crystal & method & remark & static dielectric constant \\
\hline
amorphous Hf52Al33Si15 oxide & DFT (r2SCAN) & a learned potential made the glass & 13.211 \\
a-Ti$_{6.2}$Nb$_{3.6}$Te$_{22.9}$O$_{67.3}$ & DFT (r2SCAN) & a learned potential made the glass & 26.716 \\